Calculations on GeSc2SeTe3 (Imm2) with PW91 yield a calculated bandgap of 0.25 eV. With HSE06@PBE, we obtain for the (100) face of HfSnO4 (Cmmm) (t_film = 13.5 Å) an ionization energy of 8.71 eV. Calculations on the neutral point defect Ga_Sb in gallium(III) antimonide (P3m1) (36-atom supercell, Sb-rich conditions) with PET-OMAD-S (machine-learned potential) yield a defect formation energy of 1.43 eV. Calculations on the neutral point defect V_Be (10-fold site) in Be12Ti (C2/m) (periodic cell with 26 atoms) with DFT (PBEsol) yield a density of states within about 0.4 eV of the Fermi energy of 0.217 states/eV per atom. Calculations on LaB5C (P4mm) with DFT (PBEsol) yield a density of states within about 0.4 eV of the Fermi energy of 0.238 states/eV per atom. Calculations on BiSbTe2Se (R3m) with HSE06@PBE yield a calculated minimum direct band gap of 0.470 eV. Calculations on a neutral Se-on-S antisite (site 4 of 4) in InGaSSe (P3m1) (48-atom cell, from the pure elements) with SevenNet-0+D3(BJ) (machine-learned potential) yield a defect formation energy of 0.17 eV. With WC, we obtain for L12-ordered Fe3Pt a calculated bandgap of 0.00 eV. With DFT (PBEsol), we obtain for ordered Mg0.75Cd0.125Hg0.125F2 (C2/m) a cell volume per atom of 12.1 Å^3/atom. Calculations on ordered Hg0.5Zn0.5S (P3m1) with DFT (PBE) yield a calculated minimum direct band gap of 0.374 eV. Experiment gives the (110) surface of InP (F-43m) a surface energy of 0.86 J/m² ((110) face, fracture surface energy). Calculations on the (110) surface of zinc-blende InP (F-43m) (10.5 Å film) with PET-MAD-S 1.6 (machine-learned potential) yield an E_surf of 0.73 J/m^2. With DFT (PBEsol), we obtain for the neutral point defect V_N (next to 2 Ge, 1 Si and 1 Sn) in ordered Ge2Sn0.5Si0.5N4 (R3m) (28-site supercell, all Δμ = 0 relative to the elemental phases) a defect formation energy of 2.37 eV. With DFT (PBEsol), we obtain for ordered GaSb0.1P0.7As0.2 (Pm) a mass density of 4.610 g/cm3, a mean nearest-neighbour distance of 2.372 Å, a unit-cell parameter a of 6.789 Å, a unit cell dimension b of 3.933 Å, a unit cell dimension c of 16.15 Å and a lattice parameter β (conventional cell) of 97.96 °. Calculations on Zn substituting for Al (next to 9 Al and 2 Ru) in RuCuAl12 (Amm2) (1 in 48) with SevenNet-0 (machine-learned potential) yield an energy of substitution of 0.15 eV. Calculations on the neutral point defect N_i in TiCuAl4 (I-4m2) (periodic cell with 24 atoms) with DFT-LDA yield a density of states within about 0.4 eV of the Fermi energy of 0.425 states/eV per atom. With PBE+D3(BJ), we obtain for the point defect Ge_Al (site 1 of 3) in ordered In0.5Al1.5O3 (R3) (1-in-12 replacement) a calculated largest energy gap near the Fermi level of 2.799 eV and a calculated highest occupied to lowest unoccupied eigenvalue gap of 0.000 eV. Calculations on the (001) face of α-germanium (4.3 Å slab, dangling bonds saturated with H) with DFT (PBEsol) yield a surface energy γ relative to the bulk crystal and gas-phase H2 of 0.588 J/m^2. With PBE+D3, we obtain for the (11-20) face of ordered Si0.5Ge0.25Sn0.25 (R3m) (10.3 Å slab, dangling bonds saturated with H) an ionization energy of 4.55 eV. With DFT (PBE), we obtain for the point defect Al_Pb in La5Pb3 (P63/mcm) (1-in-12 replacement) a density of states within about 0.4 eV of the Fermi energy of 1.126 states/eV per atom. Calculations on the neutral point defect V_Ge (site 2 of 2) in ordered Sn0.25Ge0.75O2 (Immm) (periodic cell with 36 atoms) with DFT (PBEsol) yield a calculated largest energy gap near the Fermi level of 1.312 eV and a calculated highest occupied to lowest unoccupied eigenvalue gap of 0.000 eV. With DFT-LDA, we obtain for the neutral point defect Mo_W in TaWMoP3 (P3m1) (periodic cell with 24 atoms) an average displacement of first-nearest-neighbor atoms away from the defect site of -0.003 Å and a displacement d_max of the most displaced host atom of 0.006 Å. With DFT (PBE), we obtain for the (110) face of D03 trimanganese silicide (t_film = 8.0 Å) a mean nearest-neighbour distance of 2.424 Å, a film thickness (nucleus to nucleus) of 6.078 Å and a minimum interatomic distance of 2.402 Å. Calculations on the point defect In_Si in beta-carborundum (1-in-27 replacement) with DFT (PBE) yield a unit-cell parameter a of 4.407 Å, an average distance from the dopant site to its 4 nearest neighbors of 2.135 Å and a relative change in mean atomic volume of 1.884 %. Calculations on a sheet of Sb2Se3 (Pnma) (4 layers) with PBE+D3(BJ) (remark: doubtful) yield a conduction-band effective mass of 0.25 mₑ.